Calculated properties

When a (001)-oriented NbO2 surface (space group I4_1/amd, No. 141) is calculated with r²SCAN, the surface energy is 0.93 J/m2.